Computed values

Task: estimate the HSE06 result for MgCd₂HgTe₄ [P4̄2m] (at 2 GPa) (remark: without LO-TO splitting).
Answer: highest-frequency Γ mode without LO–TO splitting 265 cm⁻¹

Task: estimate the r2SCAN result for ordered Sn₀.₈Ge₀.₂Te [I4] (+2.25% [100]/[001] shear strain) (remark: doubtful: the cells may differ in a second way, such as a distortion that only some of them made, so their differences needn't come from the stated change; without LO-TO splitting).
Answer: highest-frequency Γ mode without LO–TO splitting 138 cm⁻¹

Task: estimate the PBEsol result for TlSbF₄ [C2] (biaxially strained by -2% in the (001) plane) (remark: doubtful: it relaxed to a cell whose proportions differ from the given one's by over 8%; without LO-TO splitting).
Answer: highest-frequency Γ mode without LO–TO splitting 462 cm⁻¹

Q: What does PBEsol give for LuCuSnS₃ [P2₁/m] (remark: without LO-TO splitting)?
A: The highest-frequency Γ mode without LO–TO splitting is 305 cm⁻¹.

Q: What does PBEsol give for InCu2Sn4 [R-3m] (+1% biaxial strain in the (11-20) plane) (remark: without LO-TO splitting)?
A: The highest-frequency Γ mode without LO–TO splitting is 154 cm⁻¹.

Q: What does PET-OMAD-S (machine-learned potential) give for Zn2SnSiN4 [Pm] (remark: without LO-TO splitting)?
A: The highest-frequency Γ mode without LO–TO splitting is 902 cm⁻¹.

Q: What does r2SCAN give for HfZr₂TiO₈ [P4̄2m] (biaxially strained by +0.5% in the (100) plane) (remark: without LO-TO splitting)?
A: The highest-frequency Γ mode without LO–TO splitting is 741 cm⁻¹.

Q: What does HSE12s give for VAg [P4/nmm] (at 16 GPa) (remark: without LO-TO splitting)?
A: The highest-frequency Γ mode without LO–TO splitting is 342 cm⁻¹.

Q: What does PBEsol give for tantalum(V) oxide [Cmmm] (at 3 GPa) (remark: without LO-TO splitting)?
A: The highest-frequency Γ mode without LO–TO splitting is 877 cm⁻¹.

Task: estimate the r2SCAN result for TaMo₅ [P2/m] (uniaxial [100] strain of -2%) (remark: without LO-TO splitting).
Answer: highest-frequency Γ mode without LO–TO splitting 277 cm⁻¹

Q: What does PBEsol give for WSiC₂ [P6₃mc] (remark: without LO-TO splitting)?
A: The highest-frequency Γ mode without LO–TO splitting is 781 cm⁻¹.

Task: estimate the r2SCAN result for Mg2Cd3S3Te2 [R3m] (-0.8% uniaxial strain along [11-20]) (remark: without LO-TO splitting).
Answer: highest-frequency Γ mode without LO–TO splitting 368 cm⁻¹

Task: estimate the PBEsol result for Ni₆Ga₄MgAl [I4/mmm] (remark: without LO-TO splitting).
Answer: highest-frequency Γ mode without LO–TO splitting 343 cm⁻¹

Task: estimate the PET-OMat-S (machine-learned potential) result for GaAl6P7 [I-4m2] (remark: without LO-TO splitting).
Answer: highest-frequency Γ mode without LO–TO splitting 477 cm⁻¹

Task: estimate the PBEsol result for Sr₄Te₃ [R3̄m] (at 2 GPa) (remark: without LO-TO splitting).
Answer: highest-frequency Γ mode without LO–TO splitting 160 cm⁻¹

Task: estimate the PBEsol result for ordered MoSi₀.₅Ge₁.₅ [C2] (remark: without LO-TO splitting).
Answer: highest-frequency Γ mode without LO–TO splitting 338 cm⁻¹